LDA + Kubo-Greenwood on PBEsol geometries gives randomly placed Ta atoms on Mo sites in Mo (space group Im-3m) (6.0 per 100 lattice sites, atoms at rest, averaged over directions) (remark: spin-orbit coupling, which is left out, would probably raise it) a residual resistivity ρ0 of 2.4 μΩ-cm and a ratio of residual resistivity ρ0 to defect content of 0.40 μΩ cm per % of sites.